| Formula | Space group | Case | Method | Result |
|---|---|---|---|---|
| trigonal LiScVCl6 | P-31c, no. 163 | - | r²SCAN+U | principal component of the electric field gradient at the lithium site -0.019 ×10²¹ V/m²; (V_xx − V_yy)/V_zz at the Li site 0.00; Li quadrupolar coupling magnitude 0.018 MHz; highest nuclear quadrupole resonance frequency of lithium 0.009 MHz; principal component of the electric field gradient at the scandium site 0.124 ×10²¹ V/m²; (V_xx − V_yy)/V_zz at the Sc site 0.00 |
| tetragonal NaSr2CeF8 | I-4m2, no. 119 | - | r²SCAN+U | magnetization 0.062 T |
| orthorhombic Y2Ni9Al | Cmmm, no. 65 | - | r2SCAN | electron occupation of the 4d subshell per yttrium atom 2.3; occupied Y 4d band center relative to the Fermi level -2.74 eV; electron occupation of the 3d subshell per nickel atom 8.9; occupied Ni 3d band center relative to the Fermi level -1.89 eV; electron occupation of the 3p subshell per aluminum atom 2.5; occupied Al 3p band center relative to the Fermi level -3.55 eV |
| tetragonal LiAcOBr2 | P4/nmm, no. 129 | - | r2SCAN | cell volume per atom 24 Å3/atom |
| monoclinic Li2CeThTe4 | P2/m, no. 10 | - | r²SCAN+rVV10 | average Li Bader charge 0.91 e; average Ce Bader charge 1.60 e; average Th Bader charge 1.90 e; average Te Bader charge -1.33 e |
| orthorhombic Sr6Ca3Ir | Cmcm, no. 63 | 193Ir Mössbauer spectrum | r2SCAN | iridium isomer shift referenced to metallic iridium 2.91 mm/s |
| ZrTeSe | P63mc | - | r²SCAN+rVV10 | calculated VBM–CBM gap 0.0 eV |
| orthorhombic C2O2Cl2 | Pbca, no. 61 | - | HSE06 | calculated minimum vertical gap between the valence and conduction bands 4.21 eV; calculated E_g^SOC 4.20 eV |